First-principles data

When the gas-phase dissociative ionization e⁻ + Ir(allyl)(CO)3 → Ir(CO)3 + allyl⁺ + 2 e⁻ is calculated with ωB97M-V//ωB97X-D3(BJ) (remark: not checked against measurements), the thermochemical threshold energy at 0 K is 10.92 eV.

When the gas-phase dissociative ionization e⁻ + SiCl2Br → SiCl2 + Br⁺ + 2 e⁻ is calculated with r2SCAN-D4//ωB97X-D3(BJ) (remark: not checked against measurements), the thermochemical threshold energy at 0 K is 14.29 eV.

When electron-impact cracking of RuCl2(CO) gas to RuCl(CO)⁺ + Cl + 2e⁻ is calculated with B2GP-PLYP-D3(BJ)//ωB97X-D3(BJ) (remark: not checked against measurements), the thermochemical threshold energy at 0 K is 11.95 eV.

We ran r2SCAN-D4//ωB97X-D3(BJ) on the gas-phase dissociative electron attachment e⁻ + Mo(iPrCp)2H2 → Mo(iPrCp)2H⁻ + H (remark: not checked against measurements) and found that its thermochemical threshold energy at 0 K is 2.04 eV.

We ran B2GP-PLYP-D3(BJ)//ωB97X-D3(BJ) on the gas-phase ion-pair formation e⁻ + HfH(NMe2) → Hf(NMe2)⁺ + H⁻ + e⁻ (remark: not checked against measurements; the spin-orbit correction may lower a closed shell slightly too much) and found that its thermochemical threshold energy at 0 K is 8.14 eV.

When the appearance of Cl⁺ from gaseous IrOCl under electron impact (co-products: IrO + 2 e⁻) is calculated with B2GP-PLYP-D3(BJ)//ωB97X-D3(BJ) (remark: not checked against measurements; a ground state's spin is unsure), the thermochemical threshold energy at 0 K is 17.14 eV.

When the gas-phase dissociative electron attachment e⁻ + Sc(OMe)3 → Sc(OMe)2⁻ + OCH3 is calculated with PBE0-D3(BJ)//ωB97X-D3(BJ) (remark: not checked against measurements), the thermochemical threshold energy at 0 K is 4.08 eV.

When electron-impact ion-pair formation from gas-phase TiCl(NH2) yielding TiCl⁺ and NH2⁻ is calculated with PBE0-D3(BJ)//ωB97X-D3(BJ) (remark: not checked against measurements), the thermochemical threshold energy at 0 K is 10.44 eV.

When the ZrClBr2⁻ + Br dissociation channel of electron attachment to an isolated ZrClBr3 molecule is calculated with PBE0-D3(BJ)//ωB97X-D3(BJ) (remark: not checked against measurements; a ground state's spin is unsure), the thermochemical threshold energy at 0 K is 2.72 eV.

We ran B2GP-PLYP-D3(BJ)//ωB97X-D3(BJ) on the POF⁻ + F dissociation channel of electron attachment to an isolated POF2 molecule (remark: not checked against measurements) and found that its thermochemical threshold energy at 0 K is 2.45 eV.

We ran B2GP-PLYP-D3(BJ)//ωB97X-D3(BJ) on the gas-phase dissociative electron attachment e⁻ + Rh(acac)3 → Rh(acac)2 + acac⁻ (acac: acetylacetonato) (remark: not checked against measurements) and found that its thermochemical threshold energy at 0 K is 0.32 eV.

We ran PBE0-D3(BJ)//ωB97X-D3(BJ) on electron-impact ion-pair formation from gas-phase Rh(PF3)2 yielding Rh(PF3)⁺ and PF3⁻ (remark: not checked against measurements) and found that its thermochemical threshold energy at 0 K is 9.51 eV.

When the electron-induced dipolar dissociation of gaseous NbF5(AsH3) into F⁻ and NbF4(AsH3)⁺ is calculated with PBE0-D3(BJ)//ωB97X-D3(BJ) (remark: not checked against measurements), the thermochemical threshold energy at 0 K is 9.29 eV.

When the gas-phase dissociative electron attachment e⁻ + Ge(OH)(OiPr) → Ge(OiPr) + OH⁻ is calculated with CCSD(T)//ωB97X-D3(BJ) (remark: not checked against measurements), the thermochemical threshold energy at 0 K is 2.78 eV.

When the gas-phase dissociative ionization e⁻ + SiF(NMe2)3 → SiF(NMe2)2⁺ + NMe2 + 2 e⁻ is calculated with ωB97M-V//ωB97X-D3(BJ) (remark: not checked against measurements), the thermochemical threshold energy at 0 K is 10.16 eV.

We ran B2GP-PLYP-D3(BJ)//ωB97X-D3(BJ) on the gas-phase dissociative electron attachment e⁻ + SnMe3(OiPr) → SnMe3 + OiPr⁻ (remark: not checked against measurements) and found that its thermochemical threshold energy at 0 K is 1.86 eV.